{"formula": "the gas-phase protolysis Sc(N(CH3)2)3 + CH3OH → Sc(N(CH3)2)2(CH3O) + HN(CH3)2", "xc": "ωB97X-D3(BJ)", "length of the new scandium–oxygen bond in the first reaction product [Å]": 1.88, "first-product Mayer bond order for the newly created Sc–O bond": 0.85, "partial atomic charge (Hirshfeld) on Sc in product 1 [e]": 0.73, "length of the newly formed H–N bond in the second product [Å]": 1.01, "Mayer bond order of the new H-N bond in the second product": 0.98}
{"formula": "Sc(OH)2(H2O)-OSc(OH)2(H2O)(aq)", "case": "starting species, no attack yet on the dash-marked bond", "xc": "B3LYP-D4/C-PCM", "Sc–O_LG distance (LG: leaving group) [Å]": 2.069}